r2SCAN+rVV10 run on KCaScS3 (space group P21/m) finished: calculated energy band gap = 2.20 eV